{"formula": "non-crystalline InGaZnO4 formed by cooling at 270 kelvin per picosecond", "case": "Ga atom (bonded to 4 O; 3.33 Å from the defect) at an O vacancy holding one H (charge -1; as H on metal; the missing O was bonded to 2 In, 1 Ga and 1 Zn; nearest metals Zn at 1.8 Å, In at 1.8 Å, Ga at 1.9 Å, In at 2.7 Å and Ga at 3.3 Å)", "xc": "r2SCAN meta-GGA", "remark": "such values missed their lab check; a learned potential made the glass; it may ionize in a larger cell; metals trap two of the electrons, and in HSE06 such forms are almost never as stable as charge +1; includes a lasting rearrangement of the glass", "NQCC C_Q for Ga-71 [MHz]": 17.2, "ηQ": 0.52}